DFT results

compound & symmetry & system & theory & result \\
\hline
Cu3Ti-type Cu₃Sn & - & ε_biax = +2.4% in the (001) plane & GGA-PBEsol & longest distance from Sn to its first shell of neighbours 2.790 Å; strain normal to the (001) plane -3.183 % \\
In3AuSn & Cm & +2.4% biaxial strain in the (001) plane & GGA-PBEsol & longest distance from Sn to its first shell of neighbours 3.581 Å; strain normal to the (001) plane -2.043 % \\
Sn₂CSiO₈ & C2, No. 5 & ε_biax = +1% in the (100) plane & GGA-PBE & longest distance from Sn to its first shell of neighbours 2.017 Å; strain normal to the (100) plane -0.827 % \\
Na4SnO3 & Cc & -0.8% biaxial strain in the (100) plane & r²SCAN & longest distance from Sn to its first shell of neighbours 2.037 Å; strain normal to the (100) plane 0.493 % \\
ordered Sn₀.₂₅Ge₀.₂₅Si₀.₅O₂ & P1, No. 1 & ε_biax = +1% in the (001) plane & GGA-PBE & longest distance from Sn to its first shell of neighbours 1.975 Å; strain normal to the (001) plane -0.238 % \\
ordered Sn₀.₇₅Ge₀.₂₅O₂ & Cmmm, No. 65 & uniaxial strain ∥ [010]: +2% & GGA-PBEsol & longest distance from Sn to its first shell of neighbours 2.119 Å; mean transverse strain -0.187 % \\
ordered Si₀.₅Ge₀.₃₇₅Sn₀.₁₂₅ & Pm, No. 6 & ε_biax = -0.75% in the (100) plane & GGA-PBE & longest distance from Sn to its first shell of neighbours 2.641 Å; strain normal to the (100) plane 0.268 % \\
SnSi2 & Imma & - & GGA-PBE & longest distance from Sn to its first shell of neighbours 2.791 Å \\
η-AuSn₄ & Ccce, No. 68 & ε_biax = -0.75% in the (010) plane & r²SCAN & longest distance from Sn to its first shell of neighbours 3.063 Å; strain normal to the (010) plane 0.761 % \\
Ni-Sn compound Ni₃Sn₄ & C2/m, No. 12 & ε_biax = +0.5% in the (001) plane & GGA-PBE & longest distance from Sn to its first shell of neighbours 2.996 Å; strain normal to the (001) plane -0.442 % \\
ordered SnS₀.₄Se₀.₄Te₀.₂ & Imm2, No. 44 & - & GGA-PBEsol & longest distance from Sn to its first shell of neighbours 3.124 Å \\
TiSnSe4 & Imma & -1.5% biaxial strain in the (001) plane & GGA-PBEsol & longest distance from Sn to its first shell of neighbours 2.763 Å; strain normal to the (001) plane 1.232 % \\
Cu-In-Sn compound CuIn₂Sn₂ & C2/c, No. 15 & uniaxial strain ∥ [010]: -4.5% & GGA-PBEsol & longest distance from Sn to its first shell of neighbours 3.398 Å \\
cadmium tin magnesium oxide (Cd₂SnMgO₄) & Pmm2, No. 25 & ε_biax = -1.6% in the (001) plane & GGA-PBE & longest distance from Sn to its first shell of neighbours 2.238 Å; strain normal to the (001) plane 2.549 % \\
cadmium zinc tin oxide (CdZnSnO₄) & Pmma, No. 51 & ε_biax = -0.8% in the (001) plane & GGA-PBE & longest distance from Sn to its first shell of neighbours 2.165 Å; strain normal to the (001) plane 0.943 % \\
ordered Sn₀.₅Ge₀.₂₅Si₀.₂₅ & Pmm2, No. 25 & - & DFT-LDA & longest distance from Sn to its first shell of neighbours 2.736 Å \\
ordered Sn₀.₅Si₀.₅O₂ & C2, No. 5 & uniaxial strain ∥ [001]: +3% & GGA-PBEsol & longest distance from Sn to its first shell of neighbours 1.945 Å; mean transverse strain -0.428 % \\
α-SnCN₂H₅I₃ & Amm2, No. 38 & uniaxial strain ∥ [010]: -1.5% & r²SCAN & longest distance from Sn to its first shell of neighbours 3.752 Å; mean transverse strain 2.054 % \\
ordered Sn₀.₂₅Ge₀.₃₇₅Si₀.₃₇₅ & Cm, No. 8 & uniaxial strain ∥ [001]: +0.8% & r²SCAN & longest distance from Sn to its first shell of neighbours 2.720 Å \\
Ag-Cu-Ni-Sn compound AgCu₃Ni₂Sn₂ & Amm2, No. 38 & - & GGA-PBE & longest distance from Sn to its first shell of neighbours 2.867 Å \\
ordered Sn₀.₂Si₀.₈C & Imm2, No. 44 & ε_biax = -3% in the (001) plane & GGA-PBE & longest distance from Sn to its first shell of neighbours 2.139 Å; strain normal to the (001) plane 2.067 % \\
SnPbSeTe & Pmn2₁, No. 31 & pressurized to 6 GPa & rev-vdW-DF2 & longest distance from Sn to its first shell of neighbours 2.848 Å; change in volume -13.10 % \\
strontium titanium tin oxide (Sr₂TiSnO₆) & Pmm2, No. 25 & pressurized to 5 GPa & GGA-PBEsol & longest distance from Sn to its first shell of neighbours 2.033 Å; change in volume -2.955 % \\
herzenbergite (SnS) & - & - & rVV10 & longest distance from Sn to its first shell of neighbours 2.710 Å \\
magnesium cobalt tin sulfide (MgCo₂Sn₂S₂) & C2/m, No. 12 & ε_biax = -4.5% in the (001) plane & GGA-PBE & longest distance from Sn to its first shell of neighbours 3.164 Å; strain normal to the (001) plane 4.754 % \\
lead tin oxide (PbSnO₃) & Amm2, No. 38 & - & GGA-PBE & longest distance from Sn to its first shell of neighbours 2.137 Å \\
SnSi₂O₆ & C222, No. 21 & ε_biax = +0.8% in the (001) plane & GGA-PBEsol & longest distance from Sn to its first shell of neighbours 1.929 Å; strain normal to the (001) plane -1.084 % \\
lead tin oxide (PbSnO₂) & Pma2, No. 28 & ε_biax = -1% in the (001) plane & rev-vdW-DF2 & longest distance from Sn to its first shell of neighbours 2.392 Å; strain normal to the (001) plane 0.390 % \\
SnSSe & P21/m & -0.8% biaxial strain in the (100) plane & PBE+D3(BJ) & longest distance from Sn to its first shell of neighbours 2.711 Å; strain normal to the (100) plane 0.738 % \\
Cu-Ni-Sn compound Cu₂NiSn & Amm2, No. 38 & ε_biax = +2% in the (001) plane & GGA-PBEsol & longest distance from Sn to its first shell of neighbours 2.771 Å; strain normal to the (001) plane -2.061 % \\
Ti2Sn2S5Se3 & Pm & -0.8% uniaxial strain along [100] & r2SCAN+D3(BJ) & longest distance from Sn to its first shell of neighbours 2.662 Å; mean transverse strain 0.266 % \\
ordered Sn₀.₃₇₅Si₀.₁₂₅Ge₀.₅ & Amm2, No. 38 & - & GGA-PBE & longest distance from Sn to its first shell of neighbours 2.791 Å \\